Q: What does r2SCAN meta-GGA give for Mo3Ru3Ga2 (R3m, #160)?
A: The ΔH_f is -0.16 eV atom⁻¹.

Q: What does GGA-PBEsol give for MgTiRh4Zn2 (P4/mmm, #123) (+2.4% [100]/[001] shear strain)?
A: The near-Fermi-level density of states (DOS, window half-width ≈ 0.2 eV) is 0.379 states/eV per atom, the E(ε) − E(0) is 2.552 meV per atom and the τ_shear is 2.474 GPa.